Computed values

Within r²SCAN, HgAs2S4 in P1 (remark: the crystal is unstable) is found to have an energy given off on taking up O2 of 3.85 eV per molecule.